Within r2SCAN+rVV10, Sr2Ca3As4 (space group P21/c) is found to have an electron effective mass along b of 0.51 mₑ, an electron effective mass along a direction 4° from [001] of 0.68 mₑ and a me* at 4° from the (100) plane normal of 6.7 mₑ.
Within r2SCAN+rVV10, barium lanthanum gold telluride (BaLaAuTe3) (space group Pnma) is found to have an electron effective mass along b of 0.43 mₑ, an electron effective mass along the a axis of 1.1 mₑ and an electron effective mass along c of 1.5 mₑ.